Calculated properties

## Be1 Cu2 Sn1 Te4 (#82), temperature: 600, carriers: holes, doping: 19
r²SCAN results
AMSET-calculated p-type mobility at 600 K along the axis with the second-highest mobility: 123 cm²/Vs
ratio of POP to total scattering rate for holes in the pristine crystal at T = 600 K: 86 %
inverse hole lifetime due to polar phonons in the impurity-free crystal at 600 K: 23.4 per ps
μ<sub>p</sub> from AMSET at 600 K and 10¹⁹ holes/cm³: 98 cm²/Vs
AMSET-predicted p-type electrical conductivity at a carrier density of 10¹⁹ cm⁻³ and T = 600 K: 367 S/cm
AMSET best-axis power factor S²σ at optimal hole doping at 600 K: 36.9 μW/(cm K²)

## Ba3 Bi1 N1 (#194), temperature: 600, carriers: holes, doping: 19
r²SCAN results
AMSET-calculated p-type mobility at 600 K along the axis with the second-highest mobility: 31 cm²/Vs
ratio of POP to total scattering rate for holes in the pristine crystal at T = 600 K: 99 %
inverse hole lifetime due to polar phonons in the impurity-free crystal at 600 K: 181.9 per ps
μ<sub>p</sub> from AMSET at 600 K and 10¹⁹ holes/cm³: 25 cm²/Vs
AMSET-predicted p-type electrical conductivity at a carrier density of 10¹⁹ cm⁻³ and T = 600 K: 41 S/cm
AMSET best-axis power factor S²σ at optimal hole doping at 600 K: 5.5 μW/(cm K²)

## Ag1 Ga1 Mg2 S4 (#121), temperature: 600, carriers: holes, doping: 19
r²SCAN results
AMSET-calculated p-type mobility at 600 K along the axis with the second-highest mobility: 1 cm²/Vs
ratio of POP to total scattering rate for holes in the pristine crystal at T = 600 K: 93 %
inverse hole lifetime due to polar phonons in the impurity-free crystal at 600 K: 468.8 per ps
μ<sub>p</sub> from AMSET at 600 K and 10¹⁹ holes/cm³: 1 cm²/Vs
AMSET-predicted p-type electrical conductivity at a carrier density of 10¹⁹ cm⁻³ and T = 600 K: 1 S/cm
AMSET best-axis power factor S²σ at optimal hole doping at 600 K: 5.3 μW/(cm K²)

## In2GeS (I-42d), temperature: 600, carriers: holes, doping: 19
r²SCAN results
AMSET-calculated p-type mobility at 600 K along the axis with the second-highest mobility: 12 cm²/Vs
ratio of POP to total scattering rate for holes in the pristine crystal at T = 600 K: 87 %
inverse hole lifetime due to polar phonons in the impurity-free crystal at 600 K: 100.7 per ps
μ<sub>p</sub> from AMSET at 600 K and 10¹⁹ holes/cm³: 11 cm²/Vs
AMSET-predicted p-type electrical conductivity at a carrier density of 10¹⁹ cm⁻³ and T = 600 K: 18 S/cm
AMSET best-axis power factor S²σ at optimal hole doping at 600 K: 43.1 μW/(cm K²)

## In4 S3 (#58), temperature: 600, carriers: holes, doping: 19
r²SCAN results
AMSET-calculated p-type mobility at 600 K along the axis with the second-highest mobility: 15 cm²/Vs
ratio of POP to total scattering rate for holes in the pristine crystal at T = 600 K: 93 %
inverse hole lifetime due to polar phonons in the impurity-free crystal at 600 K: 193.9 per ps
μ<sub>p</sub> from AMSET at 600 K and 10¹⁹ holes/cm³: 17 cm²/Vs
AMSET-predicted p-type electrical conductivity at a carrier density of 10¹⁹ cm⁻³ and T = 600 K: 27 S/cm
AMSET best-axis power factor S²σ at optimal hole doping at 600 K: 6.1 μW/(cm K²)

## P2 S6 Tl2 (#71), temperature: 600, carriers: holes, doping: 19
r²SCAN results
AMSET-calculated p-type mobility at 600 K along the axis with the second-highest mobility: 1 cm²/Vs
ratio of POP to total scattering rate for holes in the pristine crystal at T = 600 K: 98 %
inverse hole lifetime due to polar phonons in the impurity-free crystal at 600 K: 990.9 per ps
μ<sub>p</sub> from AMSET at 600 K and 10¹⁹ holes/cm³: 1 cm²/Vs
AMSET-predicted p-type electrical conductivity at a carrier density of 10¹⁹ cm⁻³ and T = 600 K: 1 S/cm
AMSET best-axis power factor S²σ at optimal hole doping at 600 K: 6.6 μW/(cm K²)

## Ag2 Ca4 O7 (#14), temperature: 600, carriers: holes, doping: 19
r²SCAN+U results
AMSET-calculated p-type mobility at 600 K along the axis with the second-highest mobility: 4 cm²/Vs
ratio of POP to total scattering rate for holes in the pristine crystal at T = 600 K: 94 %
inverse hole lifetime due to polar phonons in the impurity-free crystal at 600 K: 320.3 per ps
μ<sub>p</sub> from AMSET at 600 K and 10¹⁹ holes/cm³: 4 cm²/Vs
AMSET-predicted p-type electrical conductivity at a carrier density of 10¹⁹ cm⁻³ and T = 600 K: 6 S/cm
AMSET best-axis power factor S²σ at optimal hole doping at 600 K: 5.9 μW/(cm K²)

## Cu2 Mg1 Se4 Si1 (#31), temperature: 600, carriers: holes, doping: 19
r²SCAN results
AMSET-calculated p-type mobility at 600 K along the axis with the second-highest mobility: 5 cm²/Vs
ratio of POP to total scattering rate for holes in the pristine crystal at T = 600 K: 97 %
inverse hole lifetime due to polar phonons in the impurity-free crystal at 600 K: 131.6 per ps
μ<sub>p</sub> from AMSET at 600 K and 10¹⁹ holes/cm³: 7 cm²/Vs
AMSET-predicted p-type electrical conductivity at a carrier density of 10¹⁹ cm⁻³ and T = 600 K: 12 S/cm
AMSET best-axis power factor S²σ at optimal hole doping at 600 K: 14.4 μW/(cm K²)